Calculated properties

rock-salt SrSe, at 8 GPa by r²SCAN => calculated E_g^dir 2.940 eV [lab value: SrSe (NaCl type, Fm-3m) at ambient pressure: smallest direct gap 4.47 eV (single crystal, 2 K, direct gap at X point)]